Simulation summary

Experimentally, Ga2S3 (Cc) has a band gap of 2.8 eV. α′-gallium sesquisulfide [No. 9] was studied in HSE06 hybrid DFT, where its calculated smallest valence-to-conduction band gap at the same k-point equals 2.992 eV.